DFT (PBEsol) run on Co in Fm-3m, kink on the close-packed B-type step (triangular microfacet) on the (111) surface, calculated on vicinal (13 15 7) with 7.1 Å wide terraces and a kink–kink distance of 8.6 Å, no reconstruction finished: kink relaxation energy (unrelaxed minus relaxed) = 30 meV, excess broken bonds per kink over a straight step (bond length ≤ 2.94 Å) = 1